As measured, LiNbO3 (R3c) has a C44 of 60 GPa (trigonal, 298 K), a Poisson's ratio of 0.25, a longitudinal speed of sound of 6.57 km/s (acoustic velocity for backward Brillouin scattering), a transverse speed of sound of 3.777 km/s (trigonal, single crystal, 293 K, Hill average of single-crystal constants, adiabatic, resonance) and a Debye temperature of 560 K (hexagonal, single crystal). According to GGA-PBEsol, ferroelectric LiNbO3 has a C44 of 61.68 GPa, a Poisson's ratio (Voigt–Reuss–Hill average) of 0.258, a vL (polycrystal) of 6.636 km/s, a speed of sound (shear waves, polycrystal) of 3.792 km/s and a Debye temperature from elastic constants of 572.8 K.
According to SevenNet-l3i5 (machine-learned potential), Al2AsSb (space group Cm) has a C44 of 20.91 GPa.